r2SCAN gives LiAgSc2Se3Te (P1) a conduction-band effective mass of 1.10 mₑ.